Simulation summary

Ca2GaN4P in I-4, No. 82 by r2SCAN meta-GGA → net moment 0.00 μB per atom
Mg2IrO4 in Cmmm by r2SCAN meta-GGA → net moment 0.00 μB per atom
CrFe2LuO6 in P1, No. 1 by r2SCAN+U → net moment 0.17 μB per atom
NiVY in P4/nmm, No. 129 by r2SCAN meta-GGA → net moment 0.00 μB per atom